{"formula": "ordered Hf₀.₅Zr₀.₅N", "sg": "C2/m", "case": "(010) in-plane biaxial strain of +2.4%, no out-of-plane cell relaxation", "xc": "PBEsol", "mean density of states in a window of roughly ±0.2 eV centred on EF [states/eV per atom]": 0.324, "E(ε) − E(0) [meV per atom]": 25.48, "direction-averaged in-plane stress σip (positive for tension) [GPa]": 14.14}
{"formula": "BaPt₂Se₃", "sg": "P4₁2₁2", "xc": "PBE", "electron effective mass m* [mₑ]": 0.97}
{"formula": "L12 Ni₃Pt", "xc": "PBEsol", "Debye temperature derived from elastic moduli [K]": 408.1}
{"formula": "PtNiSi₂", "sg": "Pmn2₁", "case": "-0.8% (100) biaxial strain", "xc": "r2SCAN", "calculated Eg [eV]": 0.00}